Calculated properties

Formula	Space group	System	Functional	Result
tetragonal Sn3Y2Sb	I41/amd	substitutional Al impurity at the Sn site (AlSn) (12-fold site), 1 in 12	r²SCAN	density of states within about 0.4 eV of the Fermi level 0.371 states/eV per atom
monoclinic PtSe2Br2	C2/m	2D slab, 1 layer	r2SCAN+D3(BJ)	formation energy -0.42 eV/atom